r²SCAN+rVV10 gives Fe4TeSe3 in Amm2 (at 300 K) an a-axis lattice thermal conductivity of a single 100 nm grain of 4.9 W m⁻¹ K⁻¹, a phonon thermal conductivity in the b direction inside one 100 nm grain of 3.8 W m⁻¹ K⁻¹ and a lattice contribution to the thermal conductivity along c within one grain of size 100 nm of 0.75 W m⁻¹ K⁻¹.
r²SCAN+rVV10 gives Au2InTe3 in Cc, monoclinic (at 300 K) (remark: metallic, and in good metals electrons carry most of the heat; the lattice part leaves out scattering by electrons, so may be too high) an a-axis lattice thermal conductivity of a single 100 nm grain of 0.57 W m⁻¹ K⁻¹, a phonon thermal conductivity in the b direction inside one 100 nm grain of 0.54 W m⁻¹ K⁻¹ and a lattice contribution to the thermal conductivity along c within one grain of size 100 nm of 0.62 W m⁻¹ K⁻¹.
DFT (r2SCAN) predicts that double perovskite Ca2GaTaO6 (at 600 K) has an a-axis lattice thermal conductivity of a single 100 nm grain of 2.8 W m⁻¹ K⁻¹, a phonon thermal conductivity in the b direction inside one 100 nm grain of 2.6 W m⁻¹ K⁻¹ and a lattice contribution to the thermal conductivity along c within one grain of size 100 nm of 2.8 W m⁻¹ K⁻¹.
DFT (r2SCAN) gives BiAu3O6 in C2/m, monoclinic (at 600 K) an a-axis lattice thermal conductivity of a single 100 nm grain of 1.5 W m⁻¹ K⁻¹, a phonon thermal conductivity in the b direction inside one 100 nm grain of 2.4 W m⁻¹ K⁻¹ and a lattice contribution to the thermal conductivity along c within one grain of size 100 nm of 1.1 W m⁻¹ K⁻¹.
DFT (r2SCAN) gives Mg2SnF6 in P-31m (at 300 K) an a-axis lattice thermal conductivity of a single 100 nm grain of 2.4 W m⁻¹ K⁻¹, a phonon thermal conductivity in the b direction inside one 100 nm grain of 2.4 W m⁻¹ K⁻¹ and a lattice contribution to the thermal conductivity along c within one grain of size 100 nm of 1.8 W m⁻¹ K⁻¹.
r²SCAN+rVV10 gives BaGd2S4 in Pnma, orthorhombic (at 300 K) an a-axis lattice thermal conductivity of a single 100 nm grain of 1.4 W m⁻¹ K⁻¹, a phonon thermal conductivity in the b direction inside one 100 nm grain of 3.4 W m⁻¹ K⁻¹ and a lattice contribution to the thermal conductivity along c within one grain of size 100 nm of 1.6 W m⁻¹ K⁻¹.
DFT (r2SCAN) predicts that orthorhombic dicalcium stannide (at 600 K) has an a-axis lattice thermal conductivity of a single 100 nm grain of 0.65 W m⁻¹ K⁻¹, a phonon thermal conductivity in the b direction inside one 100 nm grain of 0.77 W m⁻¹ K⁻¹ and a lattice contribution to the thermal conductivity along c within one grain of size 100 nm of 0.66 W m⁻¹ K⁻¹.
DFT (r2SCAN) gives Na5Ho4Si4O16F in I-4 (at 300 K) an a-axis lattice thermal conductivity of a single 100 nm grain of 1.4 W m⁻¹ K⁻¹, a phonon thermal conductivity in the b direction inside one 100 nm grain of 1.4 W m⁻¹ K⁻¹ and a lattice contribution to the thermal conductivity along c within one grain of size 100 nm of 1.9 W m⁻¹ K⁻¹.
DFT (r2SCAN) gives K2HgO2 in I4/mmm, tetragonal (at 300 K) an a-axis lattice thermal conductivity of a single 100 nm grain of 1.9 W m⁻¹ K⁻¹, a phonon thermal conductivity in the b direction inside one 100 nm grain of 1.9 W m⁻¹ K⁻¹ and a lattice contribution to the thermal conductivity along c within one grain of size 100 nm of 3.0 W m⁻¹ K⁻¹.
DFT (r2SCAN) gives ZrMo2O8 in C2/c (at 300 K) an a-axis lattice thermal conductivity of a single 100 nm grain of 2.0 W m⁻¹ K⁻¹, a phonon thermal conductivity in the b direction inside one 100 nm grain of 1.6 W m⁻¹ K⁻¹ and a lattice contribution to the thermal conductivity along c within one grain of size 100 nm of 2.1 W m⁻¹ K⁻¹.
DFT (r2SCAN) gives Li2TiF6 in P42/mnm (at 300 K) an a-axis lattice thermal conductivity of a single 100 nm grain of 2.8 W m⁻¹ K⁻¹, a phonon thermal conductivity in the b direction inside one 100 nm grain of 2.8 W m⁻¹ K⁻¹ and a lattice contribution to the thermal conductivity along c within one grain of size 100 nm of 2.0 W m⁻¹ K⁻¹.
r²SCAN+rVV10 gives cobalt(II) sulfide in C2/m, monoclinic (at 300 K) an a-axis lattice thermal conductivity of a single 100 nm grain of 6.2 W m⁻¹ K⁻¹, a phonon thermal conductivity in the b direction inside one 100 nm grain of 9.1 W m⁻¹ K⁻¹ and a lattice contribution to the thermal conductivity along c within one grain of size 100 nm of 1.6 W m⁻¹ K⁻¹.
r²SCAN+rVV10 gives Ba2Zn2Bi2O in P6_3/mmc, hexagonal (at 300 K) an a-axis lattice thermal conductivity of a single 100 nm grain of 2.0 W m⁻¹ K⁻¹, a phonon thermal conductivity in the b direction inside one 100 nm grain of 2.0 W m⁻¹ K⁻¹ and a lattice contribution to the thermal conductivity along c within one grain of size 100 nm of 1.7 W m⁻¹ K⁻¹.
DFT (r2SCAN) gives CaSnWO6 in P-31c (at 600 K) an a-axis lattice thermal conductivity of a single 100 nm grain of 2.6 W m⁻¹ K⁻¹, a phonon thermal conductivity in the b direction inside one 100 nm grain of 2.6 W m⁻¹ K⁻¹ and a lattice contribution to the thermal conductivity along c within one grain of size 100 nm of 1.4 W m⁻¹ K⁻¹.
DFT (r2SCAN) gives IrF3 in R-3c (at 300 K) an a-axis lattice thermal conductivity of a single 100 nm grain of 14 W m⁻¹ K⁻¹, a phonon thermal conductivity in the b direction inside one 100 nm grain of 14 W m⁻¹ K⁻¹ and a lattice contribution to the thermal conductivity along c within one grain of size 100 nm of 20 W m⁻¹ K⁻¹.
r²SCAN+rVV10 predicts that HgCd4S5 in R3m, rhombohedral (at 300 K) has an a-axis lattice thermal conductivity of a single 100 nm grain of 2.0 W m⁻¹ K⁻¹, a phonon thermal conductivity in the b direction inside one 100 nm grain of 2.0 W m⁻¹ K⁻¹ and a lattice contribution to the thermal conductivity along c within one grain of size 100 nm of 0.64 W m⁻¹ K⁻¹.